With r2SCAN, we obtain for MgNi$_{6}$P$_{4}$ (P-6m2, #187) a resistivity times mean free path along worst axis of 18.0 ×10⁻¹⁶ Ω m².
With r2SCAN, we obtain for RbNaAgF6 (C2) a field gradient Vzz (Rb) of -3.42 ×10²¹ V/m², a field gradient's asymmetry (Rb) of 0.26, a quadrupole coupling size (Rb) of 11.0 MHz, a highest NQR line (Rb) of 5.57 MHz, a field gradient Vzz (Na) of 0.83 ×10²¹ V/m² and a field gradient's asymmetry (Na) of 0.53.